Simulation summary

| formula | symmetry | case | functional | remark | ΔE_f [eV atom⁻¹] | measured |
|---|---|---|---|---|---|---|
| ordered In0.5Al1.5O3 | Cm, #8 | - | GGA-PBE | - | -2.48 | - |
| cubic perovskite SrTiO3 | - | starting from the Pm-3m structure | GGA-PBE | - | -3.14 | formation enthalpy -1672.4 kJ/mol, or -3.4666 eV/atom (298 K) |
| Ti4Ir5Ni | P4/mmm, #123 | - | RPBE | doubtful: it includes the strain energy of another functional's geometry | -0.68 | - |
| ordered InAs0.25P0.75 | Cm, #8 | Cm site ordering, fraction of unlike pairs = 46% | PET-OMAD-S (machine-learned potential) | - | -0.20 | - |
| TiRu2Al | P4/mmm, #123 | - | GGA-PBE | - | -0.74 | - |
| ordered ZrS1.5Se0.5 | P3m1, #156 | - | MACE-MPA-0 (machine-learned potential) | doubtful: it includes the strain energy of another functional's geometry | -1.46 | - |
| BiInSTe2 | R3m, #160 | - | r²SCAN | doubtful: it includes the strain energy of another functional's geometry | -0.36 | - |
| Hf4BNS2 | P-3m1, #164 | - | GGA-PBEsol | - | -1.52 | - |
| ordered SbCl0.5Br2.5 | Amm2, #38 | - | PET-OMAD-S (machine-learned potential) | doubtful: it includes the strain energy of another functional's geometry | -0.72 | - |
| WMoSe3Te | Imm2, #44 | - | GGA-PBE | doubtful: it includes the strain energy of another functional's geometry | -0.43 | - |
| CsAlBrF2 | Imm2 | - | PBEsol+D3(BJ) | doubtful: it includes the strain energy of another functional's geometry | -2.46 | - |
| InSbSe3 | R3m, #160 | - | revPBE+D3(BJ) | doubtful: it includes the strain energy of another functional's geometry | -0.39 | - |